## AsPSe3 (Ima2)
r2SCAN+rVV10 results
electrons per atom (filled shells, As 4s): 1.8
band centre from the valence band top (filled shells, As 4s): -10.30 eV
electrons per atom (filled shells, As 4p): 2.8
electrons per atom (filled shells, P 3p): 3.0
electrons per atom (filled shells, Se 4p): 4.3
band centre from the valence band top (filled shells, Se 4p): -2.52 eV

## intermetallic Ta$_4$W$_3$Ir (#47)
r²SCAN results
colour CIELAB (L*): 81
colour CIELAB (a*): 1
colour CIELAB (b*): 5
colour CIELAB (C*): 5